At the r²SCAN level, ordered SnPtS3Te0.5Se0.5 [P1, #1] shows a theoretical energy gap of 0.51 eV.
According to HSEsol, ordered Mg0.5Zn0.375Cd0.125S [C2, #5] has a theoretical energy gap of 3.54 eV.
At the HSE level, SnInMgSb [P4mm, #99] shows a theoretical energy gap of 0.00 eV.
At the HSE level, LiNbO3-type ZnTiO3 [R3c] shows a theoretical energy gap of 4.53 eV. Measurements on ZnTiO3 (R-3) find a band gap of 3.06 eV.